{"compound": "In-Ga-Zn oxide (amorphous, 2:2:1 metal atomic ratio)", "system": "O atom (of a hydroxyl; neighbours Ga at 1.86 Å (which has 4 O), Ga at 1.92 Å (6 O); H at 0.996 Å; 1.0 Å from the defect) at interstitial H (charge +1; as a hydroxyl; nearest metals Ga at 2.3 Å, Ga at 2.4 Å, Ga at 2.6 Å, Zn at 2.7 Å and In at 2.7 Å)", "method": "HSE06 ΔSCF on r2SCAN geometries", "remark": "a learned potential made the glass; without the cell's charged background, about 0.2 eV higher per unit of positive charge", "core-level O 1s binding-energy shift (relative to its element's mean in the defect-free film) [eV]": 1.74}
{"compound": "bare Pt(111)", "system": "one impact of a neutral 6.8 eV Xe atom, incident at 45° from the normal, on a line that passes 0.44 Å from Pt at the top and 1.89 Å from Pt at the top, slab at 0 K, at the moment of the greatest force on the projectile", "method": "PBEsol on r2SCAN geometries", "remark": "not checked against measurements; one trajectory, not a mean", "potential energy (relative to the slab at rest and the projectile far away) [eV]": 2.21}
{"compound": "the gas-phase silylation Rh(CH2CHCH2)3 + Si2H6 → Rh(CH2CHCH2)2(SiH3) + SiH3CH2CHCH2", "method": "PW6B95-D3(BJ)//ωB97X-D3(BJ)", "remark": "not checked against measurements", "reaction enthalpy at 298 K [kJ/mol]": -51.5}
{"compound": "clean AlN(10-10)", "system": "C atom (bonded to 3 H and N; C-N 1.45 Å; one of 2 alike) of intact adsorbed SiH(NMe2)3, adsorbate coverage of 1.08 per nm²", "method": "HSE06 ΔSCF on r2SCAN+rVV10 geometries", "remark": "not checked against measurements; at best metastable, as a reacted form is lower", "core-level C 1s binding-energy shift (relative to C bonded to 3 H and N in gaseous SiH(NMe2)3) [eV]": 1.33}
{"compound": "interstitial H near the interface of amorphous HfO2 on amorphous Al2O3", "system": "4.5 Å into the amorphous HfO2 from interface 2, bonded to 1 O at charge +1, bonded to 2 Hf at charge -1, Fermi level at the VBM of amorphous HfO2, against H2 molecules", "method": "HISS", "remark": "one site in one model; not checked against measurements", "formation energy (charge +1) [eV]": -3.57}
{"compound": "reaction CH2CCCCH* + O* → CHCCCCH* + OH* on the Mo(110) surface", "method": "RPBE//rev-vdW-DF2", "activation barrier from the separately adsorbed reactants [eV]": 1.64}
{"compound": "HF-induced splitting of Si(OH)3-OSi(OSiH3)3 (SiO2 model cluster) at its Si–O bond under aqueous conditions", "system": "1 M etchant, 3 more waters treated explicitly, associative channel", "method": "B3LYP-D4/C-PCM", "remark": "this method missed its lab check", "Gibbs energy rise at 25 °C (between the two points that set ωB97M-V's barrier) [kJ/mol]": 62.4}
{"compound": "the gas-phase ion-pair formation e⁻ + C2HCl3 → CCl2CCl⁺ + H⁻ + e⁻", "system": "parent molecule: trichloroethylene", "method": "CCSD(T)//ωB97X-D3(BJ)", "remark": "not checked against measurements", "thermochemical threshold energy at 0 K [eV]": 12.83}
{"compound": "amidine formation on Ir(111) via Me-amd(ad) + N2H4(ad) → HMe-amd(ad) + NH2NH(ad)", "system": "HMe-amd: N,N'-dimethylacetamidine, Me-amd: N,N'-dimethylacetamidinate", "method": "optB88-vdW//rev-vdW-DF2", "remark": "the same calculation in rev-vdW-DF2 missed its lab check; the barrier may be too low, as DFT didn't follow the whole path", "activation barrier from the separately adsorbed reactants [eV]": 0.66}
{"compound": "vacancy of Pd in free-standing monolayer PdSe2 (pentagonal)", "method": "HSE06", "remark": "may be a broken-symmetry spin state; such sites, shapes and spins missed their lab check", "net spin moment (charge +1) [μB]": 1, "net spin moment (charge 0) [μB]": 0.0}
{"compound": "COOH on the (10-11) surface of ruthenium", "method": "optB88-vdW//rev-vdW-DF2", "remark": "the same calculation in rev-vdW-DF2 missed its lab check", "formation energy (against H2O(g), CH4(g) and H2(g)) [eV]": 0.75}
{"compound": "HF-induced splitting of the Si–N bond in a water-solvated silicon nitride cluster (Si(OH)F2-NHSiH3)", "system": "1 M etchant, 3 more waters treated explicitly, associative channel", "method": "r2SCAN-D4/SMD//B3LYP-D4", "remark": "this method missed its lab check; no saddle was found, so a constrained structure stands in for it", "Gibbs energy of the third transition state relative to the separated reactants (Si-N breaks, 25 °C) [kJ/mol]": -11.3}